Simulation summary

* otherwise H-covered Si(001)-2×1 with rebonded SB steps, reaction GeH3C4H9(g) → GeH2C4H9* + H* (dissociative adsorption) at two neighbouring rebonded atoms at a step's foot (bare Si and bare Si), 4.73 nm² cell: RPBE//r2SCAN+rVV10 (remark: not checked against measurements) adsorption energy before reaction (negative if bound) 0.04 eV, reaction energy (from the separated reactants to the product) -2.04 eV
* hydroxylated α-quartz SiO₂(0001) with 9.7 geminal silanols per nm², etch step (*O)2Si(OH)2 + H2O(g) → (*O)Si(OH)3 + *OH (H2O breaking the Si-O back bond), A = 1.44 nm² per surface cell: ωB97M-V//r2SCAN+rVV10 (remark: not checked against measurements) adsorption energy before reaction (negative if bound) -0.44 eV, reaction energy (from the separated reactants to the product) 0.27 eV, reaction energy (from the separated reactants to the product, at the best site found) 0.10 eV
* Ge(100)-(2×1), with one Cl on each dimer atom, etch step (*Ge)2(*GeCl)GeCl + HF(g) → (*Ge)2GeClF + *GeHCl (HF breaking the Ge-Ge dimer bond), 1.28 nm² cell: RPBE//r2SCAN+rVV10 (remark: not checked against measurements) adsorption energy before reaction (negative if bound) 0.21 eV, reaction energy (from the separated reactants to the product) 1.26 eV, reaction energy (from the separated reactants to the product, at the best site found) 1.04 eV
* Si₀.₅Ge₀.₅(100)-(2×1) with one H per dimer atom, etch step (*Ge)(*GeH)(*Si)SiH + HCl(g) → (*Ge)(*GeH)(*Si)SiCl + H2(g) (HCl replacing H), Si site, starting bonds (Å): H 1.49, Si 2.36, Ge 2.40, Ge 2.45, cell 1.22 nm²: rev-vdW-DF2//r2SCAN+rVV10 (remark: not checked against measurements; one random arrangement of the alloy) adsorption energy before reaction (negative if bound) -0.16 eV, reaction energy (from the separated reactants to the separated products) -0.86 eV, reaction energy (from the separated reactants to the adsorbed products, before desorption) -0.90 eV, desorption energy of the gaseous product 0.04 eV